Calculated properties

Crystal & Symmetry & System & Method & Remark & Surface energy γ [J m-2] \\
\hline
(010) Ag3 F2 Se1 surface & Immm & 7.7 Å thick film & SevenNet-0 (machine-learned potential) & - & 0.26 \\
(10-10) Ba1 Ga1 Pd2 surface & P6₃/mmc & 3.8 Å thick film & DFT-r2SCAN & - & 1.15 \\
(10-10) caesium manganese bromide surface & P6₃/mmc & 6.5 Å thick film & SevenNet-l3i5 (machine-learned potential) & not the ground state & 0.04 \\
(001) Mo5 Nb1 W6 surface & Immm & 20.1 Å thick film & DFT (LDA) & doubtful: it includes the strain energy of another functional's geometry & 3.62 \\
(100) ordered Sn₀.₅Ge₀.₅O₂ surface & I4₁md & 9.8 Å thick film & DFT-r2SCAN & doubtful: the cell isn't fully relaxed & 1.18 \\
(11-20) NiAs-type palladium monotelluride surface & - & 12.5 Å thick film & PET-OMAD-S (machine-learned potential) & - & 0.63 \\
(001) cesium diiodobromide surface & Pnma & 14.5 Å thick film & r2SCAN+SOC & doubtful: it includes the strain energy of another functional's geometry & 0.11 \\
(110) M-type gadolinium orthotantalate surface & C2/c & 14.4 Å thick film & DFT-r2SCAN & - & 1.19 \\
NbRuCu & I4mm & (110) surface, 11.4 Å film & r2SCAN+D3(BJ)-ATM & - & 2.39 \\
(100) Ir5 Ru1 surface & Cmmm & 3.8 Å thick film & DFT-PBEsol & - & 3.38 \\
(10-10) Ga1 Ni1 Pt1 Sc1 surface & P6₃mc & 7.2 Å thick film & r2SCAN+rVV10 & doubtful: it includes the strain energy of another functional's geometry & 2.25 \\
Pb2SeTe & R3m & (11-20) surface, 8.7 Å film & SOGGA & - & 0.34 \\
(10-10) Co3 Nb2 Sn1 surface & P6₃/mmc & 12.9 Å thick film & DFT (LDA) & doubtful: it includes the strain energy of another functional's geometry & 3.02 \\
(101) ordered W₀.₁Mo₀.₉ surface & P4/mmm & 9.2 Å thick film & optPBE-vdW & doubtful: it includes the strain energy of another functional's geometry & 3.28 \\
FePt2Ga & I4/mmm & (100) surface, 5.8 Å film & DFT-HSE06 & doubtful: it includes the strain energy of another functional's geometry & 1.79 \\
(11-20) K1 Lu1 O2 surface & P6₃/mmc & 8.4 Å thick film & DFT-PBEsol & - & 1.15 \\
(100) Bi4 In5 Sn2 surface & P2/m & 8.3 Å thick film & WC & doubtful: it includes the strain energy of another functional's geometry & 0.37 \\
(001) Al2 Au1 Cu3 surface & I4₁/amd & 11.5 Å thick film & r2SCAN+rVV10 & - & 2.04 \\
(110) magnesium boronitride surface & P4/mmm & 8.7 Å thick film & SCAN+rVV10 & doubtful: it includes the strain energy of another functional's geometry & 0.97 \\
(001) Co5 Ir2 surface & C2/m & 16.8 Å thick film & DFT-r2SCAN & - & 2.47 \\
(110) Au2 Ga1 Sb1 surface & I-42d & 9.6 Å thick film & rMS-RPBEl & doubtful: it includes the strain energy of another functional's geometry & 0.38 \\
(100) Pd8 Ta1 surface & I4/mmm & 16.5 Å thick film & PET-MAD-S 1.6 (machine-learned potential) & - & 1.90 \\
(010) Ag1 Cu6 surface & Immm & 3.5 Å thick film & EAM (force field) & - & 1.32 \\
(11-20) Al2 Eu1 Ge2 surface & P-3m1 & 4.2 Å thick film & DFT-PBEsol & - & 0.97 \\